TPSS predicts that ScTi3C4 in Cmmm (+3% biaxial strain in the (010) plane) has a density of electronic states g(E) within roughly 0.2 eV on either side of the Fermi level of 0.273 states/eV per atom.